Computed values

According to MACE-MPA-0 (machine-learned potential), Cr₂CGe MAX phase has an energy of formation of -0.12 eV/atom.
At the DFT (LDA) level, SnReSSe3 (P3m1) (remark: doubtful: it includes the strain energy of another functional's geometry) shows an energy of formation of -0.10 eV/atom.
According to PBE+U, Eu2 Re3 Ru1 (P6₃/mmc, no. 194) has an energy of formation of 0.34 eV/atom.
At the PET-OMAD-S (machine-learned potential) level, Nb1 Y1 (R3̄m, no. 166) shows an energy of formation of 0.49 eV/atom.
According to WC, Co2 Fe3 Ni1 (P4/mmm, no. 123) (remark: doubtful: it includes the strain energy of another functional's geometry) has an energy of formation of 0.01 eV/atom.
According to LAK, Ac2ZnPb (Fm-3m) (remark: doubtful: it includes the strain energy of another functional's geometry) has an energy of formation of -0.39 eV/atom.
According to DFT-PBEsol, F5 Li1 Na4 (I4/mmm, no. 139) (remark: doubtful: it includes the strain energy of another functional's geometry) has an energy of formation of -2.71 eV/atom.
At the DFT (LDA) level, Na1 O2 Ti1 (R3m, no. 160) (remark: doubtful: it includes the strain energy of another functional's geometry) shows an energy of formation of -2.80 eV/atom.
At the MACE-MPA-0+D3(BJ) (machine-learned potential) level, Ga1 In1 Se1 Te1 (R3m, no. 160) shows an energy of formation of -0.42 eV/atom.
At the vdW-DF-cx level, Mo1 Se6 W1 (Amm2, no. 38) shows an energy of formation of 0.00 eV/atom.
At the DFT-PBE level, Ba1 Ca1 O6 Zr2 (P4/mmm, no. 123) shows an energy of formation of -3.22 eV/atom.
According to PET-OMAD-S (machine-learned potential), Cd6 Mg2 S3 Se5 (R3m, no. 160) has an energy of formation of -0.70 eV/atom.
At the PET-OMat-S (machine-learned potential) level, CaCu5-type LaNi5 (P6/mmm) shows an energy of formation of -0.28 eV/atom. As measured, LaNi5 (P6/mmm) has a formation enthalpy of -157.8 kJ/mol, or -0.2726 eV/atom (298 K, direct reaction calorimetry).
According to SCAN, Mn1 Na6 Te4 (P6₃mc, no. 186) (in the ferromagnetic phase) (remark: doubtful: it includes the strain energy of another functional's geometry) has an energy of formation of -0.98 eV/atom.
According to DFT-PBE, Co1 Cu1 V1 Y1 (Amm2, no. 38) has an energy of formation of 0.08 eV/atom.
At the PET-OMAD-S+D3(BJ) (machine-learned potential) level, B1 Br4 Na1 (Cmcm, no. 63) shows an energy of formation of -1.06 eV/atom.
At the SevenNet-l3i5 (machine-learned potential) level, Ge3 O8 Si1 (Pmm2, no. 25) shows an energy of formation of -1.84 eV/atom.
According to DFT-PBEsol, Cr1 N2 Ti1 (P3̄m1, no. 164) has an energy of formation of -1.23 eV/atom.
At the PBE+D3(BJ) level, As2 Cl2 Sc1 V1 (Pm, no. 6) shows an energy of formation of -0.87 eV/atom.
According to DFT-PBE, Hf1 O3 Zn1 (Cm, no. 8) has an energy of formation of -2.47 eV/atom.
According to DFT-r2SCAN, ScAuGe (P63mc) has an energy of formation of -0.80 eV/atom.
At the DFT-PBE level, L11 NiCu (R3̄m, no. 166) shows an energy of formation of 0.01 eV/atom.
According to DFT-PBE, Fe6 Mg1 P4 (P6̄m2, no. 187) has an energy of formation of -0.55 eV/atom.
At the DFT-r2SCAN level, Ge3 Si5 Sn4 (Cm, no. 8) (remark: doubtful: it includes the strain energy of another functional's geometry) shows an energy of formation of 0.22 eV/atom.
At the PBEsol+SOC level, B32 LiIn shows an energy of formation of -0.31 eV/atom.
According to DFT-PBE, Cu5 Ni1 (C2/m, no. 12) (remark: doubtful: it includes the strain energy of another functional's geometry) has an energy of formation of 0.02 eV/atom.
According to DFT-PBEsol, C1 Ca2 Hg2 Te1 (P6̄, no. 174) (remark: doubtful: it includes the strain energy of another functional's geometry) has an energy of formation of 0.00 eV/atom.
At the DFT-PBE level, TaWAl2N4 (P3m1) (remark: doubtful: it includes the strain energy of another functional's geometry) shows an energy of formation of -0.80 eV/atom.
At the PET-MAD-S 1.6 (machine-learned potential) level, GaBi (P4/mmm) shows an energy of formation of 0.24 eV/atom.
At the BLYP level, Co1 In2 Ni1 (P4/mmm, no. 123) (remark: doubtful: it includes the strain energy of another functional's geometry) shows an energy of formation of 0.24 eV/atom.
According to vdW-DF-cx, Ge1 Ir1 Ru1 Si1 (Pmn2₁, no. 31) (remark: doubtful: it includes the strain energy of another functional's geometry) has an energy of formation of -0.39 eV/atom.
According to DFT-PBE, Mo1 O6 Te1 (P4/mmm, no. 123) (remark: doubtful: it includes the strain energy of another functional's geometry) has an energy of formation of -1.26 eV/atom.